O6PbSnSrZr [P4/mmm], on the lattice of BaSrZrSnO6 | HSE06@PBE | computed direct gap Eg,dir: 3.839 eV
Co3MgO4 [Cm] | rigid-ion Morse (force field) | modulus of rigidity (Hill average): 32.59 GPa | modulus of elasticity (Hill average): 89.48 GPa | Poisson's ratio (Voigt–Reuss–Hill average): 0.373 | isotropic aggregate VP: 5.919 km/s | aggregate shear-wave velocity VS: 2.666 km/s | elastic Debye temperature θD: 391.0 K
Mg2ZnO3 [P-3m1], +2.4% biaxial strain in the (0001) plane, other dimensions held | DFT (r2SCAN) | computed VBM–CBM gap: 3.59 eV
ScPd5 [F-43m] | optB88-vdW (remark: doubtful: it includes the strain energy of another functional's geometry) | formation energy from the elements: -0.44 eV atom⁻¹
AsCu6P [P4/mmm] | PET-OMAD-S (machine-learned potential) | incompressibility: 137 GPa
Ag2BaS2 [P-3m1] | PBE+D3(BJ) | computed VBM–CBM gap: 0.92 eV
Hf2O8SiSn [Cmm2] | MACE-MPA-0 (machine-learned potential) | incompressibility: 205 GPa
antiperovskite Sc3AlC [Pm-3m] | DFT-PBEsol | cell volume per atom: 17.8 Å³/atom